Zn5Ni6Ti in P2/m | r2SCAN | interband ε2 (0.5 eV) 68 | interband ε2 (0.75 eV) 47 | interband ε2 (1 eV) 39 | interband ε2 (1.25 eV) 33 | interband ε2 (1.5 eV) 29 | interband ε2 (2 eV) 26
MnFr3H5 in I4/mcm | r2SCAN+rVV10 shifted to the HSE06 gap | refractive index at long wavelengths 1.84 | electronic permittivity 3.38 | refractive index at 589 nm 1.90 | birefringence at long wavelengths 0.017 | birefringence at 589 nm 0.022 | Abbe number 16
GaIr5Mg2Si2 in P4/mbm | r2SCAN | mean Bader basin volume (Mg) 5.4 Å³ | mean Bader basin volume (Ir) 22.0 Å³ | mean Bader basin volume (Ga) 11.3 Å³ | mean Bader basin volume (Si) 7.8 Å³
MnPd3Au in C2/c | r2SCAN (remark: metallic, and in good metals electrons carry most of the heat) | bulk over shear modulus 3.11 | longitudinal sound speed 4.31 km/s | transverse sound speed 2.05 km/s | mean sound speed 2.30 km/s | Debye temperature 276 K | minimum lattice thermal conductivity 0.76 W/(m K)
FeIn2PuO8 in Cmmm | r2SCAN+U | volume 13 Å³ per atom
Ca4AuGa in C2/c | r2SCAN | states at Fermi level with spin-orbit coupling 0.76 per eV per atom
AuAgBa2Sb2 in P-6m2 | HSE06 | theoretical band gap 0.0 eV
Ga11O15N in P1 | r2SCAN | volume 10 Å³ per atom
Ga8InAg6 in R-3 | r2SCAN | bulk modulus 72 GPa
Ge2SeS in P21/m | r2SCAN+rVV10 | mean Bader charge (Ge) 0.77 e | mean Bader charge (Se) -0.68 e | mean Bader charge (S) -0.86 e
Y3AsTe2 in P-3m1 | r2SCAN+rVV10 | wavelength (dip in reflectance) 670 nm | reflectance (dip in reflectance) 10 %
Y4GePSe2 in P2/m | r2SCAN | mean Bader basin volume (Y) 15.8 Å³ | mean Bader basin volume (Ge) 33.6 Å³ | mean Bader basin volume (P) 31.6 Å³ | mean Bader basin volume (Se) 32.8 Å³
CsRhIrSb2 in I-4m2 | r2SCAN+rVV10 | states at Fermi level with spin-orbit coupling 0.28 per eV per atom
TlCsGeTe3 in P-1 | r2SCAN+rVV10 | field gradient Vzz (Cs) 4.50 ×10²¹ V/m² | field gradient's asymmetry (Cs) 0.28 | quadrupole coupling size (Cs) 0.373 MHz | highest NQR line (Cs) 0.079 MHz | field gradient Vzz (Tl) -9.38 ×10²¹ V/m² | field gradient's asymmetry (Tl) 0.76
yttrium dialuminide in P63/mmc | r2SCAN | unscreened plasma energy of free electrons 3.92 eV | least unscreened plasma energy over polarisations 3.74 eV | lowest plasmon 14.41 eV | sunlight absorbed by an opaque piece 41 % | daylight through a 10 nm film 18 % | width of hyperbolic range 0.00 eV
MnH2Cl6 in C2/c | r2SCAN+U+rVV10 | site moments (Mn) 3.03 μB
Fe7Cr in Fm-3m | r2SCAN | site moments (Cr) -3.08 μB
Ti2NiO5 in Cmcm | r2SCAN+U | electron mass (along a) 1.3 m_e | electron mass (along c) 3.9 m_e | electron mass (along b) 36 m_e
MoCaF6 in R-3 | GW (G0W0 from r2SCAN) | theoretical least direct gap 4.13 eV | theoretical band gap with spin-orbit coupling 3.93 eV | distance between the two spins' valence tops 4.53 eV | distance between the two spins' conduction bottoms 0.86 eV | quasiparticle weight at valence top 0.78 | quasiparticle weight at conduction bottom 0.79
C20H14F4I2N4O2 in P-1 | r2SCAN+rVV10 | electron density of states mass 3.1 m_e | effective density of conduction states at 300 K 1.4e+20 per cm³ | distance to the next conduction band 0.10 eV | hole mass 4.0 m_e | hole density of states mass 3.6 m_e | effective density of valence states at 300 K 1.7e+20 per cm³
Ni2Mg5CuO8 in P4/mmm | r2SCAN+U | log moment slope with log volume 0.12 | hydrostatic bulk modulus 182 GPa
Nb3SI4Cl3 in P3m1 | HSE06 | theoretical band gap 1.6 eV
NbZrBiO6 in P-31c | r2SCAN | distance to the next valence band 1.10 eV
Ga4Rh2Mn in P4/mmm | r2SCAN | elastic constant (C11) 239 GPa | elastic constant (C12) 53.7 GPa | elastic constant (C13) 132 GPa | elastic constant (C33) 187 GPa | elastic constant (C44) 76.4 GPa | elastic constant (C66) 10.1 GPa